DFT results

one-shot HSE06 on r2SCAN+rVV10 orbitals and geometries predicts that a free-standing (10-11) La2O3 slab (hexagonal, P-3m1) comprising 6 cation layers (indexed on a 3.9 × 3.9 × 6.1 Å cell, 2×1 cell, with 5 H2O taken up on each face per 55 Å² cell) (remark: not checked against measurements) has an energy relative to bulk hexagonal (P-3m1) phase and free H2O at 0 K of -236.3 meV per cation.